First-principles data

Q: What does r²SCAN give for CoGeTeO6 (P312)?
A: The rigidity modulus is 73 GPa and the Young's modulus is 190 GPa.

Q: What does r²SCAN give for Na2PtAl2 (R-3m)?
A: The K_0 is 61 GPa.

Q: What does r²SCAN give for the (210) surface plane of IrPaSi (No. 216) (remark: may be polar)?
A: The surface formation energy is 1.5 J/m2.

Q: What does r2SCAN+rVV10 give for Cl5La5O12SrW2 (No. 2)?
A: The heat of formation is -3.2 eV per atom.